DFT results

Mg4Ir2GeSi (space group P-6m2), (11-20) surface, 4.2 Å film
functional: DFT (PBEsol)
work function: 3.92 eV